* Cs2AgAuCl2Br4 in I4/mmm, I substituting for Cl, 1 in 8: PET-OMat-S+D3(BJ) (machine-learned potential) substitution energy E_sub 0.65 eV
* CoO8Sr4Ti in Cmmm, No. 65, S(O) (next to 1 Co), 1 of 16 replaced: r2SCAN+rVV10 (remark: doubtful: it includes the strain energy of another functional's geometry) substitution energy E_sub 2.44 eV
* 2Ha-tantalum diselenide, Ge(Ta), 1 of 8 replaced: MACE-MPA-0 (machine-learned potential) (remark: doubtful: it includes the strain energy of another functional's geometry) substitution energy E_sub 2.96 eV
* aluminium vanadate in C2/m, No. 12, Ge(V), 1 of 6 replaced: DFT (PBEsol) substitution energy E_sub 4.74 eV